When an O atom (bonded to 2 Si at 1.60 to 1.72 Å with an angle of 129°; 2.3 Å from the defect's centre; 1.0 Å into the amorphous SiO2 from the interface) at interstitial H (charge -1; 0.5 Å into the amorphous SiO2 from the interface) in a stack of SiO2 on Si(111) is calculated with HSE06 hybrid DFT (remark: one small model of the interface), the intrinsic-atomic-orbital (IAO) charge of O (ground state) is -0.93 e.
When an O atom (bonded to 2 Si at 1.64 to 1.65 Å with an angle of 144°; 1.6 Å from the defect's centre; at the Si/SiO2 interface at the channel's lower face) at a Si dangling bond (backed by two Si and one O) (charge 0; spin moment 1 μB; 0.5 Å into the Si from the Si/SiO2 interface at the channel's lower face) in a stack of Al-doped HfO2/SiO2 on Si(001) is calculated with HSE06 hybrid DFT (remark: one small model of the interface), the intrinsic-atomic-orbital (IAO) charge of O (ground state) is -0.88 e.
We ran HSE06 hybrid DFT on an O atom (bonded to 2 Al at 1.81 to 1.90 Å and 1 Ga at 1.87 Å; 2.7 Å from the defect's centre; 0.8 Å into the amorphous Al2O3 from the interface at the Ga face (0001) of GaN) at an O vacancy (charge 0; 0.8 Å into the amorphous Al2O3 from the interface at the Ga face (0001) of GaN) in a stack of Al2O3 on GaN(0001) (remark: one small model of the interface; the glass has partly ordered) and found that its intrinsic-atomic-orbital (IAO) charge of O (ground state) is -0.83 e.
We ran HSE06 hybrid DFT on an O atom (bonded to 2 Si at 1.59 to 1.67 Å with an angle of 139°; 3.5 Å from the defect's centre; 0.8 Å into the amorphous SiO2 from the Si/SiO2 interface at the channel's lower face) at a Si dangling bond (backed by three Si) (charge -1; 0.4 Å into the Si from the Si/SiO2 interface at the channel's lower face) in a stack of Hf₀.₅Zr₀.₅O₂ on SiO₂/Si(001) (remark: one small model of the interface) and found that its intrinsic-atomic-orbital (IAO) charge of O (ground state) is -0.91 e.